DFT results

Formula  Case  Theory  Remark  Initial-state Ga 1s binding-energy shift (relative to its element's mean in the defect-free film) [eV]  Initial-state Ga 1s binding-energy shift (relative to the same atom without the defect) [eV]
non-crystalline InGaZnO$_4$  Ga atom (bonded to 5 O; 3.51 Å from the defect) at an O vacancy (charge 0; the missing O was bonded to 1 In, 1 Ga and 1 Zn; nearest metals Zn at 1.7 Å, Ga at 1.7 Å, In at 2.5 Å, Ga at 2.6 Å and In at 2.9 Å)  r2SCAN  not checked against measurements; a learned potential made the glass; includes a lasting rearrangement of the glass; with the core hole its sign may differ  -0.10  -0.02
non-crystalline Ga$_2$O$_3$  Ga atom (bonded to 5 O; 2.72 Å from the defect) at interstitial H (charge +1; as a hydroxyl; nearest metals Ga at 2.4 Å, Ga at 2.4 Å, Ga at 2.7 Å, Ga at 2.7 Å and Ga at 2.7 Å)  r2SCAN  not checked against measurements; a learned potential made the glass; without the cell's charged background, about 0.2 eV higher per unit of positive charge; with the core hole its sign may differ  -0.07  0.47